DFT results

NiSi2 (space group Fm-3m) by r²SCAN → calculated band gap 0.0 eV
Ruddlesden–Popper Ba3Sn2O7 by r²SCAN → calculated band gap 2.6 eV